[r²SCAN+rVV10] BaMg2CoH8 in P-3m1: theoretical electronic band gap = 0.00 eV
[r2SCAN] MgPd6PbB in F-43m: enthalpy of formation = -0.45 eV per atom
[r2SCAN] BaTaO3 in Pm-3m: theoretical electronic band gap = 0.00 eV
[r²SCAN+rVV10] SrPtGa4Si2 in R-3m: volume = 20.2 Å3/atom
[HSE06] Y(SeO3)F in P21/m: εs = 7.4
[r2SCAN] CuScSnS3 in Cmc21: theoretical electronic band gap = 1.30 eV
[r2SCAN] Mg2NF in I41/amd: r2SCAN starting-point direct band gap = 3.00 eV
[r2SCAN] ScBC in P63/mmc: minimum over directions of the r2SCAN phonon-limited resistivity ρ at 300 K = 6.19 μΩ·cm, r2SCAN electrical resistivity anisotropy ratio (max/min) = 1.14, r2SCAN electron-phonon resistivity at 77 K in the Ziman approximation = 0.16 μΩ·cm, phonon-limited temperature coefficient of resistivity α (300 K) = 0.56 % per K, τ_Drude (300 K, r2SCAN) = 34.5 fs, r2SCAN plasma frequency = 4.69 eV
[HSE06] Zn2Al3Sb3Se2 in Imm2: theoretical electronic band gap = 1.53 eV
[r²SCAN, from the optical spectrum] SrMgIn3 in I-4m2: ωp,intra = 4.26 eV
[r2SCAN] NaAgBi2S4 in C2/m: enthalpy of formation = -0.59 eV per atom
[r2SCAN] C14 ScMn2, no spin: volume = 13.6 Å3/atom